Calculated properties

Calculations on KO$_{6}$TeW [#163] with r2SCAN yield a calculated band gap of 0.00 eV.
Calculations on Br$_{2}$Cl$_{6}$I$_{3}$Sb [#2] with HSE06 yield a calculated band gap of 2.10 eV.